First-principles data

Mg-Al-Sc-Cd compound MgAl₃Sc₂Cd₂ [Immm] / LDA (remark: doubtful: it includes the strain energy of another functional's geometry) / enthalpy of mixing ΔH_mix from the I4/mmm end members Mg₂ScCd and Al₂ScCd: 12.20 meV atom⁻¹